Computed values

AlN (P63mc) with Sn on 1.39% of the Al sites (6.7×10²⁰ cm⁻³), periodic array of neutral dopants, at the undoped r2SCAN lattice, no spin-orbit coupling; r²SCAN (remark: not checked against measurements); mean energy of the majority-spin Sn p level in the conduction band (above the valence band edge): 5.41 eV; bottom of the majority-spin Sn p level in the conduction band (above the valence band edge): 5.23 eV; top of the majority-spin Sn p level in the conduction band (above the valence band edge): 5.48 eV; filling of the majority-spin Sn p level in the conduction band: 0.0 %; share on Sn of the majority-spin Sn p level in the conduction band: 33 %